Calculated properties

| formula | space group | functional | electrons per atom (filled shells, Sc 3d) | band centre from the valence band top (filled shells, Sc 3d) [eV] | electrons per atom (filled shells, Au 5d) | band centre from the valence band top (filled shells, Au 5d) [eV] | electrons per atom (filled shells, Ge 4s) | band centre from the valence band top (filled shells, Ge 4s) [eV] |
|---|---|---|---|---|---|---|---|---|
| Sc2Au2GeSi | Pm | DFT (r2SCAN) | 1.9 | -2.66 | 9.4 | -5.93 | 1.6 | -8.79 |